First-principles data

orthorhombic ZrPtGe2 (No. 31) / PBE+SOC / N(E) within ~0.2 eV of EF 0.397 states/eV per atom
hexagonal Ti3Co3GeSi2 (No. 189) / PBEsol / N(E) within ~0.2 eV of EF 0.745 states/eV per atom / Voigt–Reuss–Hill shear modulus 101.3 GPa / Hill Young's modulus EH 259.1 GPa / elastic modulus C11 315.6 GPa / elastic modulus C12 120.3 GPa / elastic modulus C13 147.1 GPa